{"compound": "α-aluminum oxide", "space_group": "No. 167", "system": "zirconium incorporated on the aluminum sublattice adjacent to yttrium incorporated on the aluminum sublattice, charge -1, spin 1, about C1 symmetry, nucleus: Al with 6 O at 1.73 to 2.05 Å, 3.64 Å from the atom with the most spin", "method": "DFT-HSE06", "remark": "the isotropic part lacks core polarization", "a_iso(²⁷Al) [MHz]": 9.87, "b(²⁷Al) = (A_∥ − A_iso)/2 [MHz]": 0.68}
{"compound": "wurtzite aluminum nitride", "system": "interstitial nitrogen adjacent to boron incorporated on the aluminum sublattice, charge +2, spin 1/2, about Cs symmetry, nucleus: Al with 4 N at 1.85 to 1.90 Å, 2.6 Å from the atom with the most spin", "method": "DFT-HSE06", "remark": "the isotropic part lacks core polarization", "a_iso(²⁷Al) [MHz]": -3.29, "b(²⁷Al) = (A_∥ − A_iso)/2 [MHz]": 0.61}